First-principles data

Na_1 on Cu(110) was studied in r2SCAN+rVV10, where its d_min(adatom–Cu) at the saddle point of the lowest-energy hopping path equals 2.74 Å, its z_TS − z_top(clean) for the lowest-barrier hop equals 1.93 Å, its Bader charge at the saddle point of the lowest-barrier hop equals 0.82 e and its magnitude of the Hirshfeld atomic spin population N↑ − N↓ of the adatom at the easiest hop's saddle point equals 0.00 μ_B.